First-principles data

r2SCAN predicts that the neutral point defect H_i in Nb4Mn3Fe in Pmmm (cell size N_atoms = 32) has a maximum change in position of a host atom of 0.167 Å. PBEsol gives a neutral Pu interstitial in PuPb2 in I41/amd (24-atom cell) (remark: doubtful: the result may have an error that comes from the set-up or the analysis) a maximum change in position of a host atom of 1.113 Å. HSE06 predicts that the neutral point defect H_i in KLaIn2Cl6 in R3 (cell size N_atoms = 30) has a maximum change in position of a host atom of 1.239 Å. r2SCAN gives the neutral point defect H_i in PdCu4In in F-43m (cell size N_atoms = 24) a maximum change in position of a host atom of 0.178 Å. r2SCAN gives a neutral Se interstitial in Pb5S3SeTe in Imm2 (30-atom cell) a maximum change in position of a host atom of 1.156 Å. r2SCAN gives a neutral Ba interstitial in BaZn2Bi2 in I4/mmm (25-atom cell) a maximum change in position of a host atom of 2.394 Å. r2SCAN predicts that a neutral O vacancy (4-fold site) in HfVO4 in P2/c (24-atom cell) has a maximum change in position of a host atom of 0.091 Å. r2SCAN gives the neutral point defect O_i in Sr3IrN3 in P6_3/m (cell size N_atoms = 28) a maximum change in position of a host atom of 0.220 Å. r2SCAN predicts that the neutral point defect N_i in Hf4NbN4 in I4/m (cell size N_atoms = 36) has a maximum change in position of a host atom of 0.079 Å. r2SCAN gives the neutral point defect Vac_O (3-fold site) in ZrVO4 in P2/c (cell size N_atoms = 24) a maximum change in position of a host atom of 0.301 Å. r2SCAN gives a neutral Te interstitial in Y8As3Te4Se in R-3m (32-atom cell) a maximum change in position of a host atom of 2.595 Å. r2SCAN gives a neutral C interstitial in Ca4HfNb3N8 in R-3m (32-atom cell) a maximum change in position of a host atom of 0.557 Å. r2SCAN predicts that the neutral point defect V_Si (next to 2 C) in Si2C (disilicon carbide) in I-4m2 (cell size N_atoms = 54) has a maximum change in position of a host atom of 0.494 Å. r2SCAN predicts that the neutral point defect B_i in Pt5Pd in P4/mmm (cell size N_atoms = 24) has a maximum change in position of a host atom of 0.126 Å. r2SCAN predicts that a neutral Co interstitial in CoIrSi4 in P4/mmm (24-atom cell) has a maximum change in position of a host atom of 0.111 Å. r2SCAN gives the neutral point defect Sr_i in Sr3Au4Al2 in C2/m (cell size N_atoms = 27) a maximum change in position of a host atom of 1.523 Å.